Calculations on wurtzite-type ZnO substituted with sodium on 8.33% of the cation sites and compensating oxygen vacancies on 4.17% of the oxygen sites (fully relaxed, single Zn44Na4O46 SQS, single domain) with DFT (LDA) (remark: not checked against measurements) yield a 33 component of the piezoelectric stress tensor e of 1.20 C/m2, a 31 component of the piezoelectric stress tensor e of -0.58 C/m2, a 15 component of the piezoelectric stress tensor e of -0.48 C/m2 and a piezoelectric modulus e31,f of a laterally clamped film of -1.19 C/m2.
With ωB97X-D3(BJ), we obtain for the transition state of the gas-phase oxidative addition RhH(PF3)3 + CH4 → RhH2(CH3)(PF3)3 (singlet path) a d(C–H) of the breaking bond of 1.61 Å, a Mayer bond order of the scissile carbon–hydrogen bond of 0.31, a length of the forming Rh–C bond of 2.22 Å, a BO_Mayer(Rh–C) of the forming bond of 0.71, a length of the forming Rh–H bond of 1.59 Å and a BO_Mayer(Rh–H) of the forming bond of 0.66.
Calculations on P at the Σ19 (331)[1-10] symmetric tilt grain boundary in fcc Cu (substituting for Cu, 0.9 solute atoms per nm²) with DFT-r2SCAN yield a nearest-neighbor P-Cu distance (shortest) of 2.36 Å, a P solute Bader net charge of -0.57 e and a normal expansion relative to the clean grain boundary of 0.00 Å.
With r2SCAN+rVV10, we obtain for the band of the skeletal bend at N bonded to two C and Hf (mixed with the skeletal bend at Hf bonded to three N and Si; the 2nd highest in wavenumber of 3 such; one mode per cell) at the reacting site after the step Si-H* + Hf(NEt2)4 → Si-Hf(NEt2)3* + HNEt2 on Si(100)-(2×1), with one H on each dimer atom (1.2 nm² cell) (remark: the product may have lower forms) a fraction of the band's vibrational character from the assigned motion of 41 %.
With a mean-field microkinetic model on rev-vdW-DF2 (worse than guessing on published processes), we obtain for thermal ALD of platinum films on Pt(111) from PtF6, with HCOOH as the second reactant (doses: 10 Pa for 2 s then 100 Pa for 10 s, with 5 s purges) (remark: this model missed its lab check; no growth of Pt; that may be false, as this functional puts deposition too far uphill) a net GPC (Pt, 200 °C) of 0.00 atoms/nm² and a net GPC (Pt, 300 °C) of 0.00 atoms/nm².
Calculations on a C atom (bonded to H and 2 C, and to Ni of the surface; one of 2 alike) of adsorbed MgCp2 (with a ligand detached from its metal) on bare NiSi(010), in the setting Pnma, whose b is the shortest axis (coverage 0.89 per nm²) with PBEsol ΔSCF on r2SCAN+rVV10 geometries (remark: not checked against measurements; the thin slab distorts; the surface is metastable, as it has a lower form; partly dissociated, with a bond stretched by over 18%; at best metastable, as a reacted form is lower) yield a core-level C 1s binding-energy shift (relative to C bonded to H, 2 C and Mg in gaseous MgCp2, after adding the adsorbate-free surface's work function) of -1.05 eV.
Calculations on a surface Ga atom (bonded to 2 O and 2 F, and to Cl of the adsorbate; 1.2 Å below the adsorbate-free surface's top heavy atom) beside reacted HfCl4 (split into Cl3Hf (on F and Ga) and Cl (on Ga)) on fluorinated β-Ga2O3(010) with 2.9 terminal F and 8.7 μ-F per nm² (surface concentration Γ = 0.73 nm⁻²) with r2SCAN on r2SCAN+rVV10 geometries (remark: the surface is metastable, as it has a lower form; other products may be lower) yield a ground-state q_Bader(Ga) of 1.94 e and a q_Bader(Ga) with the core hole (hole charge included) of 2.30 e.
With r2SCAN+rVV10//rev-vdW-DF2, we obtain for the reaction CH3CH(CH2)CH3* → CH3C(CH2)CH3* + H* on Al-terminated θ-CuAl2(001) precovered with 8.2 N per nm² (1.46 nm² cell) (remark: the same calculation in rev-vdW-DF2 missed its lab check on clean surfaces' barriers; the surface itself rearranges; the layer rearranges into a higher form than its reference, and a lower one may exist; the layer has a lower arrangement that the search missed; the search may have missed a lower arrangement of the layer; may include a further rebuilding of the surface) an activation barrier relative to the adsorbed reactant of 0.89 eV.
Calculations on the Y_Ge defect in triclinic Ge4SeS3 [#2] (ordered alloy phase, 2i site with 3 S in the first coordination shell, ⟨d⟩ = 2.44 Å, atoms exchanged with pure-element reservoirs) with rev-vdW-DF2 with HSE06 band edges (remark: not converged with the cell's size; not checked against measurements) yield an energy of defect formation with the Fermi level at the gap centre of -3.32 eV and a q minimizing the formation energy E_f(q) at EF = Eg/2 above the VBM of 1 e.
With r2SCAN+rVV10, we obtain for a gain peak (mostly the O-H stretch of weakly hydrogen-bonded OH bonded to Hf) in the infrared difference spectrum (after less before, reacting groups only, field normal to the surface, 20 cm-1 line width) of the step O-Hf(C5H5)(NMe2)(OH)* + H2O → O-Hf(C5H5)(OH)2* + HNMe2 (earlier: HfCp(NMe2)3 binds at O-H and loses NMe2 as HNMe2, then H2O replaces the grafted group's NMe2 with OH, releasing HNMe2) on (101)-oriented alpha-cristobalite SiO2 with 4.9 Q3 Si-OH surface sites per nm² (cell area 1.6 nm²) (remark: such values missed their lab check in r2SCAN+rVV10; the product may have lower forms) a harmonic frequency of 3707 cm⁻¹.
With DFT-r2SCAN, we obtain for an O atom (of a hydroxyl; neighbours Zn at 1.95 Å (which has 4 O), Zn at 2.02 Å (4 O), Zn at 2.30 Å (5 O); H at 0.974 Å; 0.97 Å from the defect) at interstitial H (charge -1; as a hydroxyl; nearest metals Zn at 2.6 Å, Zn at 2.6 Å, Zn at 2.6 Å, Ga at 2.7 Å and Zn at 2.7 Å) in amorphous oxide with a metal composition of In:Ga:Zn = 1:3:6 (remark: not checked against measurements; a learned potential made the glass; metals trap two of the electrons, and in HSE06 such forms are almost never as stable as charge +1; includes a lasting rearrangement of the glass; without the cell's charged background, about 0.2 eV higher per unit of positive charge; with the core hole its sign may differ) an initial-state ΔBE(O 1s) vs. the O mean in the defect-free film of 0.34 eV and an initial-state O 1s core-level shift (CLS) from the same atom's binding energy in the pristine structure of 0.68 eV.
Calculations on the reaction ScCp3(g) + 3/2 [AlCl3]2(g) + 6 H2(g) → Al3Sc(s) + 3 CpH(g) + 9 HCl(g) with ωB97M(2) with measured sublimation enthalpies and rev-vdW-DF2's formation energy of the solid (remark: the same calculation in ωB97M-V missed its lab check) yield a ΔHr at 298 K of 12.94 eV.